{"compound": "the gas-phase reaction BiH2(OiPr) → BiH2(OH) + propene", "method": "transition-state theory on ωB97M(2)//PBE0-D3(BJ)", "remark": "not checked against measurements", "log10 of the high-pressure rate constant in s⁻¹ (200 °C)": -14.2, "log10 of the high-pressure rate constant in s⁻¹ (300 °C)": -9.3, "log10 of the high-pressure rate constant in s⁻¹ (400 °C)": -5.8}
{"compound": "bare NiSi(010), in the setting Pnma, whose b is the shortest axis", "system": "surface Ni atom (bonded to 5 Si, and to Al of the adsorbate; 0.1 Å below the adsorbate-free surface's top heavy atom) beside reacted AlEt3 (split into C4H10Al (on Ni) and C2H5 (on Si)), coverage 0.89 per nm²", "method": "RPBE ΔSCF on r2SCAN+rVV10 geometries", "remark": "its lab check passed, but had no case like this; the thin slab distorts; the surface is metastable, as it has a lower form; other products may be lower", "core-level Ni 2p3/2 binding-energy shift (relative to the substrate's own line) [eV]": -0.53}
{"compound": "amorphous phase of InGaZnO4 (3 K/ps quench)", "system": "Ga atom (bonded to 6 O; 3.91 Å from the defect) at an O vacancy (charge +2; the missing O was bonded to 1 In, 1 Ga and 1 Zn; nearest metals Ga at 2.2 Å, In at 2.3 Å, Zn at 2.3 Å, Zn at 2.7 Å and Zn at 3.2 Å)", "method": "r2SCAN meta-GGA", "remark": "such values missed their lab check; a learned potential made the glass", "quadrupole coupling C_Q of ⁷¹Ga [MHz]": 8.9, "field-gradient asymmetry η": 0.75}
{"compound": "bond scission of adsorbed CH3N(CH3)CH2C(CH3)(O)O that gives CH3N(CH3)CH2C(CH3)O* and O* on copper (111)", "method": "rev-vdW-DF2", "remark": "not checked against measurements", "reaction energy (each species adsorbed separately) [eV]": 0.45}
{"compound": "WNiP", "space_group": "#189", "system": "DFT-r2SCAN optimised crystal structure", "method": "r2SCAN+SOC + Boltzmann transport with a constant mean free path", "remark": "the same calculation in r2SCAN missed its lab check", "ordinary weak-field Hall coefficient at 295 K (negative if electron-like) (field along a) [×10⁻¹⁰ m³/C]": -4.66, "ordinary weak-field Hall coefficient at 295 K (negative if electron-like) (field along c) [×10⁻¹⁰ m³/C]": -5.21, "ordinary weak-field Hall coefficient at 295 K (negative if electron-like) (averaged over directions) [×10⁻¹⁰ m³/C]": -4.84}
{"compound": "α-Al2O3", "space_group": "R-3c", "system": "C on Al's site next to N on O's site, in its lowest form at each charge", "method": "DD-r2SCAN", "remark": "not checked against measurements", "lowest principal value of the elastic dipole (positive if it expands the crystal) (charge -2, Fermi level at the valence band top) [eV]": 8.5, "middle principal value of the elastic dipole (positive if it expands the crystal) (charge -2, Fermi level at the valence band top) [eV]": 19.8, "highest principal value of the elastic dipole (positive if it expands the crystal) (charge -2, Fermi level at the valence band top) [eV]": 29.3}
{"compound": "the gas-phase dissociation TaHCl3 → TaHCl2 + Cl", "method": "CCSD(T)//ωB97X-D3(BJ)", "remark": "not checked against measurements", "bond dissociation energy at 0 K [eV]": 4.53}
{"compound": "gas-phase reaction MoCl4 → MoCl3 + Cl", "method": "PBE0-D3(BJ)", "Mo-Cl distance to the leaving ligand in the reactant [Å]": 2.228, "total Wiberg-Mayer bond order to the leaving ligand": 1.01, "relaxed force constant of the bond that breaks [N/m]": 279, "Bader charge on the leaving ligand in the reactant [e]": -0.47, "electronic dissociation energy to unrelaxed fragments [kJ/mol]": 367}
{"compound": "a-Si3N4 with 4.3 NH2/nm² and 4.3 NH/nm²", "system": "reaction CH3O3S* + H2O → MeSO3H + OH* at a full inhibitor layer of methanesulfonic acid (bound by MeSO3H + NH2* → CH3SO3* + NH3; 3.4 per nm²), 1.16 nm² surface unit cell", "method": "rev-vdW-DF2//r2SCAN+rVV10", "remark": "r2SCAN+rVV10 missed its lab check on layers' densities and losses; its edge-sharing tetrahedra may be unusually reactive; one patch of a glass that a learned potential made; the slab has a lower form", "activation barrier (from the adsorbed state) [eV]": 1.65, "transition-state energy (relative to the separated reactants) [eV]": 1.10, "reaction energy (from the separated reactants to the adsorbed products) [eV]": -0.47, "reaction energy (from the separated reactants to the separated products) [eV]": 0.66, "reaction energy (from the separated reactants to the separated products, with the surface annealed) [eV]": 0.50, "desorption energy of the gaseous product [eV]": 1.13}
{"compound": "one V atom on a perfect, vacancy-free 1T-TiS2 ML sheet (freestanding)", "system": "at its landing site", "method": "r2SCAN+rVV10", "remark": "this method missed its lab check", "distance from the sheet's mid-plane [Å]": 2.36}
{"compound": "interstitial H at the Σ3 (112)[1-10] symmetric tilt grain boundary in CsCl-type NiAl", "system": "2.49 solute atoms per nm²", "method": "r2SCAN + Landauer transport", "remark": "this method missed its lab check on pure metals' clean boundaries", "specific resistance added to the clean boundary's [fΩ m²]": 0.024, "specific resistance [fΩ m²]": 0.314, "mean electron reflection probability [%]": 24.7, "Landauer conductance per area [×10¹⁵ S/m²]": 0.7877}
{"compound": "Ir(CH2CHCH2)(CO)2 + H2 → IrH2(CH2CHCH2)(CO)2 (gas phase, oxidative addition)", "method": "ωB97X-D3(BJ)", "Hirshfeld charge on the Ir in the product [e]": 0.06}